Within HSE06 hybrid DFT, copper-site indium in SnHgCu2Te4 (I-42m) (1-in-8 replacement) (remark: doubtful: it includes the strain energy of another functional's geometry) is found to have a substitution energy of 1.0 eV.
Within r2SCAN meta-GGA, SrAlNbO<sub>5</sub> (C2/c) (remark: doubtful) is found to have an electron effective mass of 1.36 m_e.